LDA run on CoAuCuIn in F-43m, no. 216, -3.6% (110) biaxial strain, out-of-plane dimension fixed (remark: doubtful) finished: magnetic moment = 0.00 μB/atom